First-principles data

c-Si, Al at a substitutional site paired with Pt at a substitutional site (Al<sub>Si</sub>–Pt<sub>Si</sub>), charge 0, spin 1/2, about C1 symmetry, nucleus: Si with 4 Si at 2.35 to 2.36 Å, 3.78 Å from the atom with the most spin; hybrid DFT (HSE06) (remark: the isotropic part lacks core polarization); Si-29 contact hyperfine constant: -16.1 MHz; anisotropic ²⁹Si hyperfine constant b (A∥ = a + 2b): -3.55 MHz
4H-SiC, Si vacancy paired with a H interstitial (V<sub>Si</sub>–H<sub>i</sub>), 4H polytype, charge -1, spin 1, on the hexagonal site of Si, about C3v symmetry, nucleus: Si with 4 C at 1.83 to 1.90 Å, 1.83 Å from the atom with the most spin, mean of 3 alike; PBEsol on HSE06 geometries (remark: the isotropic part lacks core polarization); Si-29 contact hyperfine constant: 9.49 MHz; anisotropic ²⁹Si hyperfine constant b (A∥ = a + 2b): 0.04 MHz